The reaction [C5H7O2]* + Ru(tmm)(CO)3 → [C5H7O2]Ru(tmm)(CO)2* + CO (Ru(tmm)(CO)3 = tricarbonyl(trimethylenemethane)ruthenium) at a full inhibitor layer of acetylacetone (enol) (bound by Hacac → C5H7O2* + ½ H2; 2.7 per nm²) on bare Cu(111) (1.48 nm² cell, gas at 10 Pa) was studied in transition-state theory on rev-vdW-DF2//r²SCAN+rVV10 (remark: not checked against measurements; from a constrained structure, not a true saddle; the final products' energy is unknown; with estimated vibrations), where its log10 of the net rate per site in s⁻¹, ignoring competing reactions (150 °C) equals -21.7, its log10 of the net rate per site in s⁻¹, ignoring competing reactions (250 °C) equals -17.6 and its log10 of the net rate per site in s⁻¹, ignoring competing reactions (350 °C) equals -14.8.